Calculated properties

DFT-PBEsol predicts that a (100) slab of Sr₄BiSb in I4mm (10.0 Å film) has a work function Φ of 2.45 eV.

DFT-PBE predicts that the (110) surface of diamond-cubic Ge in Fd-3m (14.3 Å film, hydrogen-capped) has an EA of 3.92 eV.

vdW-DF-cx gives InAs in Imm2 (under +3% of biaxial strain in the (110) plane) a calculated HOMO-LUMO gap of 0.000 eV.

DFT (r2SCAN) gives a neutral phosphorus-on-aluminum antisite defect (P_Al) (next to 4 P) in Ga₄Al₂P₃As₃ in P3m1 (36-atom cell) a mean radial displacement of the defect's first coordination shell (positive outward) of 0.031 Å and a greatest distance moved by any host atom of 0.094 Å.

DFT-PBEsol predicts that ZrNb₃C₂N₂ in P3m1 (remark: without LO-TO splitting) has a highest Γ-point phonon frequency of 717 cm^-1.

BLYP gives a (0001) slab of β-Sn₃N₄ in P6₃/m (3.4 Å film) (remark: doubtful: it includes the strain energy of another functional's geometry) a surface energy γ of 0.75 J/m2.

WC gives a (112̄0) slab of AgSnTeSe in R3m (6.3 Å film) (remark: doubtful: it includes the strain energy of another functional's geometry) a surface energy γ of 0.50 J/m2.

LAK gives a 2D slab of MgFeClI₃ a maximum spin magnetic moment on a single atom of 3.539 Bohr magnetons.

DFT-PBEsol gives HfTiSn2S8 in C2/m a calculated HOMO-LUMO gap of 0.081 eV.

PW91 predicts that a (010) slab of PtNiGe₂ in Pmc2₁ (17.9 Å film) has a work function Φ of 4.54 eV.

MEAM (force field) gives a (010) slab of CoFe₂ in Cmmm (17.6 Å film) a surface energy γ of 2.39 J/m2.

DFT-PBEsol gives a 2D slab of ZrHf₂S₆ an EA of 5.26 eV.

PW91 gives the (11-20) surface of MgBC in P-6m2 (5.7 Å film) (remark: doubtful: it includes the strain energy of another functional's geometry) a surface energy γ of 1.49 J/m2.

PBE+D3(BJ) gives β-Bi₂Pd a density of states within about 0.2 eV of the Fermi energy of 0.398 states/eV per atom and a mean Fermi velocity ⟨vF⟩ of 9.151 10⁵ m/s.

DFT-PBE predicts that a (110) slab of HfPtS₂Se₂ in Imm2 (5.3 Å film) has a surface energy γ of 0.45 J/m2.

DFT (r2SCAN) predicts that a (112̄0) slab of RbSrCO₃F in P6̄m2 (10.5 Å film) has a calculated minimum direct energy gap of 4.301 eV.

DFT-PBEsol gives a substitutional nickel dopant (Ni_Pt) in Pt in Fm3̄m (6.25% Ni) a density of states within about 0.4 eV of the Fermi energy of 1.559 states/eV per atom.

LAK gives a substitutional tantalum impurity at the lutetium site (Ta_Lu) in LuFe₂ in Fd3̄m (12.5% Ta) a density of states within about 0.4 eV of the Fermi energy of 0.650 states/eV per atom, a spin polarization near the Fermi level of -49.50 %, a cell spin magnetic moment of 28.98 Bohr magnetons and a maximum spin magnetic moment on a single atom of 2.705 Bohr magnetons.

DFT (LDA) gives a (100) slab of CoNiSi₂ in Pmn2₁ (7.8 Å film) a calculated band-gap energy of 0.00 eV.

DFT (r2SCAN) gives a neutral P-on-As antisite (next to 3 Al and 1 In) in InAl2As2P in P3m1 (54-atom cell) a mean radial displacement of the defect's first coordination shell (positive outward) of -0.059 Å and a greatest distance moved by any host atom of 0.059 Å.

PBE+D3(BJ) predicts that WTe₂ in Pmn2₁ has an enthalpy of formation of -0.08 eV/atom. Measurements on it find a formation enthalpy of -38 kJ/mol (single crystal, 298.15 K, fluorine combustion calorimetry).

DFT-PBE gives a substitutional iridium impurity at the platinum site (Ir_Pt) in PtHg₂GaPb₂ in R3̄m (1 in 4) an a-axis lattice constant of 4.720 Å, a unit cell dimension c of 24.28 Å, a mean dopant–neighbour distance over the 8 closest atoms of 2.886 Å and a lattice volume change on a per-atom basis of -0.845 %.

PET-OMat-S (machine-learned potential) predicts that ordered GeS₀.₅Se₀.₅ in P2₁/m (remark: doubtful: it includes the strain energy of another functional's geometry) has an enthalpy of formation of -0.23 eV/atom.

DFT-PBE gives a (110) slab of ordered Cs₀.₅K₀.₅ in P4/mmm (12.2 Å film) (remark: doubtful) a density of states within about 0.2 eV of the Fermi energy of 0.860 states/eV per atom.